First-principles data

Formula & Space group & Case & Functional & Height h above the ideal (unrelaxed) step edge [Å] & Lateral offset from the unrelaxed step edge toward the lower terrace [Å] & Minimum Cl-Ru distance [Å] \\
\hline
Ru & P63/mmc, #194 & adsorbed Cl* on the (0001) facet, Cl adsorbed at the close-packed B-type step ({111}-like microfacet) and coordinated to 2 edge Ru, one adsorbate per 8.1 Å of step, unreconstructed stepped (01-19) surface, alternating A- and B-type steps, average terrace width 10.5 Å & DFT (PBEsol) & 1.77 & 0.41 & 2.36 \\